First-principles data

formula & symmetry & case & theory & DOS near E$_{F}$ (about ±0.4 eV) [states/eV per atom] \\
\hline
Ba$_{2}$Mg$_{4}$InGa$_{3}$ & P$\bar{4}$m2 & Ge$_{\mathrm{In}}$ defect, 1 out of 4 & r2SCAN+SOC & 0.588 \\